First-principles data

the reaction IrF* → Ir* + F* on Ir(211) precovered with 5.5 F per nm², 1.09 nm² cell by rev-vdW-DF2 (remark: the barrier may be too high, as the path starts above the reactants' lowest state) -> stretched Ir-F bond length in the TS geometry (bond breaking) 4.80 Å, magnitude of the TS imaginary frequency with the slab atoms held fixed 60 cm-1, net adsorbate charge at the transition state from Bader analysis -0.53 e, ΔE_ZPE‡ for the forward reaction -0.01 eV